Calculated properties

crystal; case; method; remark; net Ru growth per cycle (200 °C) [atoms/nm²]
Ru thermal ALD on the Ru(10-11) surface with Ru(acac)3 as the precursor and O2 as the co-reactant; doses: 10 Pa for 2 s then 100 Pa for 10 s, with 5 s purges, acac: acetylacetonate; a mean-field microkinetic model on RPBE//rev-vdW-DF2 (worse than guessing on published processes); "this model missed its lab check; the precursor already loosens a ligand as it lands; the model has no sink for the precursor's carbon, so any that stays limits growth; saturation is unsure, as dense layers rebuild the surface; self-limited growth"; 0.17